DFT results

Compound  Space group  System  Functional  Result
Mg2RuPt9  P4/mmm  Fe substituting for Ru, 1 in 4  r²SCAN  spin polarisation near the Fermi level 5.54 %; largest spin moment on one atom 3.581 μB
PdHfSi2  Pmc2_1  -  PET-OMAD-S (machine-learned potential)  lowest optical phonon at the zone centre (negative if imaginary) 51.38 cm⁻¹